Calculated properties

crystal	space group	case	functional	E_form [eV atom⁻¹]
CdZn2S2Se	Imm2	-	GGA-PBEsol	-0.7
TaWCrN3	P3m1	-	MACE-MPA-0 (machine-learned potential)	-0.5
Cu5FBr4	I4/mmm	-	GGA-PBEsol	-0.3
TiGe	P6_3/mmc	initial space group P63/mmc	PET-OMAD-S (machine-learned potential)	-0.1